## oxidative addition reaction Co(CO)₂(NO) + H₂O → CoH(OH)(CO)₂(NO) in the gas phase
ωB97X-D3(BJ) results
remark: spin-contaminated
Hirshfeld charge on the Co in the product: 0.06 e